PBEsol run on CaLa₂RhO₆ [R3̄] finished: lowest ω_opt(Γ) (< 0 if imaginary) = 100.6 cm-1
LDA run on TiPo [P63/mmc] finished: lowest ω_opt(Γ) (< 0 if imaginary) = 96.55 cm-1